First-principles data

* La2NBi(100) slab (P4/nmm, No. 129), film thickness 7.2 Å: r2SCAN+SOC (remark: doubtful: it includes the strain energy of another functional's geometry) surface energy σ 0.9 J m⁻²
* Nb2RuCo3(10-10) slab (P63/mmc, No. 194), film thickness 8.2 Å: r2SCAN meta-GGA surface energy σ 2.6 J m⁻²
* silver thioarsenate (Ag3AsS4) (I-42m, No. 121), (100) surface, film thickness 8.4 Å: PET-OMat-S+D3(BJ) (machine-learned potential) surface energy σ 0.5 J m⁻²
* AuSn4Sb(001) slab (C2/c, No. 15), film thickness 5.9 Å: DFT (PBEsol) surface energy σ 0.3 J m⁻²
* SrCaGe(10-10) slab (P-62m, No. 189), film thickness 20.8 Å: MS0 (remark: doubtful: it includes the strain energy of another functional's geometry) surface energy σ 0.7 J m⁻²
* AgInSeTe(11-20) slab (R3m, No. 160), film thickness 4.4 Å: DFT-LDA (remark: doubtful: it includes the strain energy of another functional's geometry) surface energy σ 0.3 J m⁻²
* SrCa2Te3(001) slab (Immm, No. 71), film thickness 20.4 Å: r2SCAN meta-GGA surface energy σ 0.7 J m⁻²
* LaAuGe(11-20) slab (P-6m2, No. 187), film thickness 8.8 Å: HSE06 hybrid DFT (remark: doubtful: it includes the strain energy of another functional's geometry) surface energy σ 1.2 J m⁻²
* Ag2In3(110) slab (C2/m, No. 12), film thickness 9.0 Å: DFT (PBEsol) surface energy σ 0.6 J m⁻²
* SrInAlTe4 (P4/nbm), (100) surface, 12.4 Å film: TM (remark: doubtful: it includes the strain energy of another functional's geometry) surface energy σ 0.3 J m⁻²
* Ir3ZnGa2(110) slab (P4/mmm, No. 123), film thickness 8.5 Å: DFT (PBEsol) surface energy σ 1.9 J m⁻²
* Co4AgSe8(001) slab (F-43m, No. 216), film thickness 5.0 Å: r2SCAN meta-GGA surface energy σ 0.4 J m⁻²